First-principles data

Calculations on In24WAs7Te24 (space group Cm) with r2SCAN+rVV10 yield an incompressibility of 33 GPa. Calculations on V2B (space group I4/mcm) with r²SCAN yield an incompressibility of 255 GPa. With r2SCAN+rVV10, we obtain for CdAl4As4S (space group Cm) an incompressibility of 74 GPa. Calculations on Gd3Pd5 (space group Cmcm) with GGA-PBEsol yield an incompressibility of 109 GPa. With r2SCAN+D4, we obtain for Y4TeS2 (space group R-3m) an incompressibility of 73 GPa. Calculations on K2Au3 (space group Immm) with r²SCAN yield an incompressibility of 40 GPa. Calculations on Bi3AsTe2 (space group C2/c) with r2SCAN+rVV10 yield an incompressibility of 50 GPa. Calculations on NiGe(BO3)2 (space group R-3) with r2SCAN+U+rVV10 yield an incompressibility of 200 GPa. With r2SCAN+rVV10, we obtain for KPt4Ge2 (space group P4_2/mnm) an incompressibility of 156 GPa. With r²SCAN, we obtain for TaNb2O6 (space group P42/mnm) an incompressibility of 243 GPa. Calculations on Pb2ZrTiO6 (space group P4mm) with r2SCAN+U yield an incompressibility of 109 GPa. Experiment gives PbZr0.5Ti0.5O3 (alloy) a bulk modulus of 76 GPa (ceramic, sample possibly porous). With r2SCAN+rVV10, we obtain for Ni2PtSn4 (space group C2/m) an incompressibility of 124 GPa. With r²SCAN, we obtain for Gd4SiTe3 (space group I4/mmm) an incompressibility of 62 GPa. Calculations on TiTa6Re5 (space group P4/mmm) with r2SCAN+rVV10 yield an incompressibility of 275 GPa. With r²SCAN, we obtain for Al8Ge (space group I4/mmm) an incompressibility of 89 GPa. With r²SCAN, we obtain for Mn4Co8Ga3Ge (space group R-3m) an incompressibility of 198 GPa. Calculations on Heusler LiAg2Sn (space group Fm-3m) with r²SCAN yield an incompressibility of 69 GPa. Calculations on MnPdAs (space group F-43m) with r²SCAN yield an incompressibility of 107 GPa. Calculations on Ga4SnSb2Se (space group I-42m) with r²SCAN yield an incompressibility of 51 GPa. With r²SCAN, we obtain for TbPt2Be2 (space group P4/nmm) an incompressibility of 143 GPa. Calculations on Sb(PO4)(OH) (space group P-1) with r²SCAN yield an incompressibility of 44 GPa. With r2SCAN+rVV10, we obtain for AuSe2 (space group P2_1/m) an incompressibility of 38 GPa. With r²SCAN, we obtain for Y2PtSi (space group Amm2) an incompressibility of 98 GPa. With r²SCAN, we obtain for Mn3Pd5 (space group Cmmm) an incompressibility of 150 GPa. Calculations on HfMoSi (space group P-62m) with r²SCAN yield an incompressibility of 190 GPa. With r2SCAN+D4, we obtain for Hf2PSe2 (space group R-3m) an incompressibility of 45 GPa. Calculations on Nb2VC2 (space group C2/m) with r²SCAN yield an incompressibility of 239 GPa. With r2SCAN+rVV10, we obtain for Ti2Bi (space group I4/mmm) an incompressibility of 86 GPa. With r2SCAN+rVV10, we obtain for IrNb9S20 (space group P-1) an incompressibility of 42 GPa. With r²SCAN, we obtain for GdGaAl (space group P-6m2) an incompressibility of 72 GPa. With r²SCAN, we obtain for Ni2CrS4 (space group Imma) an incompressibility of 86 GPa. With r²SCAN, we obtain for MoCrB2 (space group I4_1md) an incompressibility of 264 GPa.